Simulation summary

Compound & Case & Theory & Remark & Average Hf-O back-bond ICOHP before surface modification (bonds that stay intact, surface Hf that receives 1 added Cl) [eV] & ⟨ICOHP⟩ of intact Hf–O backbonds, after modification, surface Hf with 1 added Cl [eV] \\
\hline
HCl-covered hydroxylated monoclinic HfO₂(-111) (terminal OH 2.3 nm⁻², bridging OH 2.3 nm⁻², HCl 4.6 nm⁻²) & 1.31 nm² surface cell & r2SCAN+rVV10 & from a provisional projection & -4.82 & -4.40 \\